Calculated properties

an isolated pair of neutral Sb and Re atoms, lowest electronic state found, relative to the separate atoms | scalar-relativistic MP2 (remark: not checked against measurements; lacks spin-orbit coupling, which matters here) | interaction potential at an internuclear distance of 1.8 Å 7.028 eV | interaction potential at an internuclear distance of 2 Å 1.003 eV | interaction potential at an internuclear distance of 2.2 Å -1.296 eV
isolated neutral Sb–La atom pair, lowest state found, referenced to the free atoms | scalar-relativistic PBE0 (remark: not checked against measurements) | interaction potential at an internuclear distance of 0.35 Å 10245.2 eV | interaction potential at an internuclear distance of 0.4 Å 7131.3 eV | interaction potential at an internuclear distance of 0.45 Å 5099.8 eV | interaction potential at an internuclear distance of 0.5 Å 3732.8 eV | interaction potential at an internuclear distance of 0.6 Å 2047.5 eV | interaction potential at an internuclear distance of 0.7 Å 1224.8 eV
an isolated pair of neutral Sc and Ta atoms, lowest electronic state found, relative to the separate atoms | scalar-relativistic ωB97M-V (remark: not checked against measurements) | interaction potential at an internuclear distance of 0.3 Å 8670.9 eV | interaction potential at an internuclear distance of 0.35 Å 5780.3 eV | interaction potential at an internuclear distance of 0.4 Å 3954.8 eV | interaction potential at an internuclear distance of 0.45 Å 2756.8 eV | interaction potential at an internuclear distance of 0.5 Å 1970.0 eV | interaction potential at an internuclear distance of 0.6 Å 1077.9 eV
isolated neutral F–Na atom pair, lowest state found, referenced to the free atoms | scalar-relativistic Hartree-Fock (remark: not checked against measurements) | interaction potential at an internuclear distance of 0.1 Å 7570.9 eV | interaction potential at an internuclear distance of 0.125 Å 5311.8 eV | interaction potential at an internuclear distance of 0.15 Å 3920.4 eV | interaction potential at an internuclear distance of 0.2 Å 2370.9 eV | interaction potential at an internuclear distance of 0.25 Å 1552.2 eV | interaction potential at an internuclear distance of 0.3 Å 1049.3 eV